Calculated properties

formula	space group	system	theory	cleaving energy [J/m2]
monoclinic AsSe2	C2/m, monoclinic	two-dimensional (2D) nanosheet, 3L	r2SCAN+D3(BJ)	0.4
orthorhombic Sn2SSe	Pmc2_1, orthorhombic	two-dimensional (2D) nanosheet, 1L	rev-vdW-DF2	0.5
AuAsTe	Pca21	sheet, 2 layers	r2SCAN+D3(BJ)	0.5
monoclinic MgV2O2F8	C2/m, monoclinic	two-dimensional (2D) nanosheet, 2L	r2SCAN+D3(BJ)	0.2
CuBiSeTe	R-3m	sheet, 2 layers	SevenNet-0+D3(BJ) (machine-learned potential)	0.4
monoclinic ZrTi2Sn2S10	C2/m, monoclinic	two-dimensional (2D) nanosheet, 2L	rVV10	0.4
monoclinic CaPb2O2Cl2	C2/m, monoclinic	two-dimensional (2D) nanosheet, 2L	rVV10	0.4
BiSb3Se4Te2	Cm	sheet, 1 layer	PET-OMat-S+D3(BJ) (machine-learned potential)	0.4
Hf2Zr2S5Te3	Pm	sheet, 1 layer	r2SCAN+D3(BJ)-ATM	0.3
monoclinic Mo3S2Se3Te	Cm, monoclinic	two-dimensional (2D) nanosheet, 1L	r2SCAN+D3(BJ)	0.5
rhombohedral BiScTe3	R3m, rhombohedral	two-dimensional (2D) nanosheet, 1L	PET-OMat-S+D3(BJ) (machine-learned potential)	0.5
rhombohedral Ti2PSe2	R-3m, rhombohedral	two-dimensional (2D) nanosheet, 1L	r2SCAN+D3(BJ)	0.5